First-principles data

formula; space group; system; theory; result
Ca3 Ge1 N3; R-3, #148; -; r²SCAN+SOC; volume 16 Å³/atom
Ag2 Br2 Cl4 Hf1; C2/m, #12; -; r²SCAN+rVV10; energy of mixing from Ag2HfCl6 and Ag2HfBr6 in the P-31m structure -1.236 meV/atom
As2 B3 In1 Sb2; Amm2, #38; -3% biaxial strain in the (001) plane; DFT (PBEsol); lowest optical phonon at the zone centre (negative if imaginary) 34.16 cm⁻¹
Ge2 Sn1; P-3m1, #164; -; AM05; volume 27 Å³/atom
Cs2ScBiTe4; P2/m; -; r2SCAN meta-GGA; mean distance from Cs to its 6 nearest neighbours 3.817 Å
Li1 Sc1 Zn1 Zr1; P4mm, #99; -; r2SCAN meta-GGA; "density of states within about 0.2 eV of the Fermi level 0.944 states/eV per atom; mean Fermi velocity 1.703 10⁵ m/s; Drude plasma energy (mean over directions) 2.095 eV; Drude plasma energy (in the basal plane) 2.079 eV; Drude plasma energy (along c) 2.127 eV; resistivity times mean free path, ρλ (mean over directions) 24.11 10⁻¹⁶ Ω m²"
Al1 As3 Ga2; C222, #21; -; GFN1-xTB (tight binding); lowest optical phonon at the zone centre (negative if imaginary) 56.68 cm⁻¹
Fe9Al2Zn; P-3m1; -; MACE-MPA-0 (machine-learned potential); bulk modulus 159 GPa
BaSrScNbO6; Cm; -; r²SCAN+D3(BJ)-ATM; volume 13 Å³/atom
Ca1 O1 Se1 Zn1; P63mc, #186; -; TM; electron effective mass 0.22 m_e
Ge1 Ti2; I4/mmm, #139; -; r2SCAN meta-GGA; "resistivity from phonons at 300 K (in the basal plane) 65.51 μΩ cm; resistivity from phonons at 300 K (along c) 33.80 μΩ cm; electron-phonon coupling constant λ 0.259; electrons' mean free path at 300 K 6.816 nm"
N3 Zr4; Cmmm, #65; -; DFT (PBEsol); resistivity at 300 K 23 μΩ cm